Computed values

Task: estimate the r2SCAN meta-GGA result for monoclinic Cr2Te4O11 (P2_1/c).
Answer: magnetic moment per atom 0.0 μ_B/atom

Q: What does r2SCAN meta-GGA give for rhombohedral Ta2MnAl3 (R-3m)?
A: The magnetic moment per atom is 0.0 μ_B/atom.

Task: estimate the r2SCAN meta-GGA result for trigonal Li3CuAl2O4F2 (P-3m1).
Answer: magnetic moment per atom 0.0 μ_B/atom

Q: What does r2SCAN meta-GGA give for orthorhombic Ca2NiO4 (Cmce)?
A: The magnetic moment per atom is 0.0 μ_B/atom.

Task: estimate the r2SCAN meta-GGA result for cubic MgZrZn4 (F-43m).
Answer: magnetic moment per atom 0.0 μ_B/atom

Task: estimate the r2SCAN+rVV10 result for orthorhombic Zn2SnSiN4 (Pmn2_1).
Answer: magnetic moment per atom 0.0 μ_B/atom

Q: What does r2SCAN meta-GGA give for tetragonal MoO(PO4) (P4/n)?
A: The magnetic moment per atom is 0.0 μ_B/atom.

Q: What does r2SCAN meta-GGA give for monoclinic FeNiAs (Pm)?
A: The magnetic moment per atom is 0.0 μ_B/atom.

Task: estimate the r2SCAN meta-GGA result for rhombohedral Mn3Fe3Si2 (R3m) (remark: the magnetic order is undecided).
Answer: magnetic moment per atom 0.0 μ_B/atom

Task: estimate the r2SCAN+rVV10 result for tetragonal Cs5As3O10 (P4_12_12).
Answer: magnetic moment per atom 0.0 μ_B/atom

Task: estimate the r2SCAN meta-GGA result for triclinic CrB2O6 (P-1).
Answer: magnetic moment per atom 0.0 μ_B/atom

Q: What does r2SCAN+rVV10 give for rhombohedral TlIn(BO3)2 (R-3)?
A: The magnetic moment per atom is 0.0 μ_B/atom.

Task: estimate the r2SCAN+rVV10 result for La2YbAlBr3 (P4/mmm).
Answer: magnetic moment per atom 0.0 μ_B/atom

Q: What does r2SCAN meta-GGA give for rhombohedral CaHf2TiRu4 (R-3m)?
A: The magnetic moment per atom is 0.0 μ_B/atom.

Q: What does r2SCAN meta-GGA give for Pb2Zr11N10 (C2/m)?
A: The magnetic moment per atom is 0.0 μ_B/atom.

Q: What does HSE06 hybrid DFT give for AgCuGa2O4 (P-6m2)?
A: The magnetic moment per atom is 0.0 μ_B/atom.

Task: estimate the r2SCAN+rVV10 result for RbNbTe2 (P63/mmc).
Answer: magnetic moment per atom 0.0 μ_B/atom

Q: What does r2SCAN meta-GGA give for hexagonal ScCuGe (P-62m)?
A: The magnetic moment per atom is 0.0 μ_B/atom.

Q: What does r2SCAN meta-GGA give for monoclinic Na2LaAcO2N2H2 (C2/m)?
A: The magnetic moment per atom is 0.0 μ_B/atom.

Task: estimate the r2SCAN meta-GGA result for trigonal Zr3CdC2Te (P3m1).
Answer: magnetic moment per atom 0.0 μ_B/atom

Task: estimate the r2SCAN meta-GGA result for rhombohedral BaThP2 (R-3m).
Answer: magnetic moment per atom 0.0 μ_B/atom

Task: estimate the r2SCAN meta-GGA result for monoclinic BePtBr6 (Cm).
Answer: magnetic moment per atom 0.0 μ_B/atom

Q: What does r2SCAN meta-GGA give for rhombohedral NdSc7Hf8N16 (R-3m) (remark: 4f moments left out)?
A: The magnetic moment per atom is 0.0 μ_B/atom.

Task: estimate the r2SCAN meta-GGA result for hexagonal TiWC2 (P6_3/mmc).
Answer: magnetic moment per atom 0.0 μ_B/atom

Task: estimate the r2SCAN meta-GGA result for orthorhombic NiHf3S6 (Pnma).
Answer: magnetic moment per atom 0.0 μ_B/atom

Task: estimate the r2SCAN+rVV10 result for monoclinic ThTe3 (P2_1/m).
Answer: magnetic moment per atom 0.0 μ_B/atom

Q: What does optB86b-vdW give for triclinic RhBi2 (P-1)?
A: The magnetic moment per atom is 0.0 μ_B/atom.

Task: estimate the r2SCAN+U result for triclinic Cu3Ge2Nb2O12 (P1).
Answer: magnetic moment per atom 0.0 μ_B/atom

Task: estimate the r2SCANh result for trigonal Ba2Sr6YbS9 (P-31m).
Answer: magnetic moment per atom 0.0 μ_B/atom

Q: What does r2SCAN meta-GGA give for tetragonal Ni4Pt2P (P4/mmm)?
A: The magnetic moment per atom is 0.0 μ_B/atom.

Task: estimate the r2SCAN meta-GGA result for rhombohedral TlRh2O4 (R-3m).
Answer: magnetic moment per atom 0.0 μ_B/atom

Q: What does r2SCAN meta-GGA give for triclinic YMg5Zn14O(OH)20F19 (P1)?
A: The magnetic moment per atom is 0.0 μ_B/atom.